r2SCAN gives Ba4O3F2 (space group C2/m) a bulk over shear modulus of 2.73, a longitudinal sound speed of 3.95 km/s, a transverse sound speed of 1.96 km/s, a mean sound speed of 2.20 km/s, a Debye temperature of 229 K and a minimum lattice thermal conductivity of 0.53 W/(m K).
r2SCAN predicts that Sr2IrPdAl4 (space group Amm2) (remark: metallic, and in good metals electrons carry most of the heat) has a bulk over shear modulus of 1.66, a longitudinal sound speed of 4.50 km/s, a transverse sound speed of 2.60 km/s, a mean sound speed of 2.89 km/s, a Debye temperature of 305 K and a minimum lattice thermal conductivity of 0.68 W/(m K).
r2SCAN gives AuPt2Ca6 (space group Immm) (remark: metallic, and in good metals electrons carry most of the heat) a bulk over shear modulus of 2.71, a longitudinal sound speed of 3.51 km/s, a transverse sound speed of 1.75 km/s, a mean sound speed of 1.96 km/s, a Debye temperature of 190 K and a minimum lattice thermal conductivity of 0.41 W/(m K).
r2SCAN+rVV10 predicts that SnIn2CaTe4 (space group P2/m) (remark: metallic, and in good metals electrons carry most of the heat) has a bulk over shear modulus of 2.49, a longitudinal sound speed of 3.38 km/s, a transverse sound speed of 1.73 km/s, a mean sound speed of 1.94 km/s, a Debye temperature of 184 K and a minimum lattice thermal conductivity of 0.39 W/(m K).
r2SCAN predicts that Ga6MnY (space group P4/mmm) (remark: metallic, and in good metals electrons carry most of the heat) has a bulk over shear modulus of 1.68, a longitudinal sound speed of 4.71 km/s, a transverse sound speed of 2.71 km/s, a mean sound speed of 3.01 km/s, a Debye temperature of 342 K and a minimum lattice thermal conductivity of 0.82 W/(m K).
r2SCAN+rVV10 predicts that gold(II) sulfate (space group P-1) has a bulk over shear modulus of 2.26, a longitudinal sound speed of 2.69 km/s, a transverse sound speed of 1.42 km/s, a mean sound speed of 1.58 km/s, a Debye temperature of 195 K and a minimum lattice thermal conductivity of 0.53 W/(m K).
r2SCAN+rVV10 predicts that Y8CS3 (space group R-3m) (remark: metallic, and in good metals electrons carry most of the heat) has a bulk over shear modulus of 1.99, a longitudinal sound speed of 4.85 km/s, a transverse sound speed of 2.66 km/s, a mean sound speed of 2.97 km/s, a Debye temperature of 301 K and a minimum lattice thermal conductivity of 0.66 W/(m K).
r2SCAN predicts that Sn3Ir4MgCa2 (space group P-4m2) (remark: metallic, and in good metals electrons carry most of the heat) has a bulk over shear modulus of 3.98, a longitudinal sound speed of 3.96 km/s, a transverse sound speed of 1.72 km/s, a mean sound speed of 1.94 km/s, a Debye temperature of 210 K and a minimum lattice thermal conductivity of 0.54 W/(m K).